compound	space group	method	result
RhP	P63/mmc, hexagonal	PBEsol	electronic DOS in a window of about ±0.2 eV centered on the Fermi energy 0.580 states/eV per atom; ⟨v_F⟩ 5.679 10⁵ m/s
Pt8AgAu	P2/m, monoclinic	optB88-vdW	calculated band gap E_g 0.00 eV
CoRu2Cu	P4/mmm	r²SCAN+rVV10	volume 12.3 Å3/atom
Sr2CaSnTe4	P2/m	PET-MAD-S 1.6 (machine-learned potential)	shear modulus (VRH average) 23.95 GPa; Hill-averaged Young's modulus 59.43 GPa; Voigt-Reuss-Hill Poisson ratio ν_VRH 0.241; longitudinal wave speed c_L in a polycrystal 3.736 km/s; v_t (polycrystal) 2.184 km/s; Debye temperature from elastic constants 220.6 K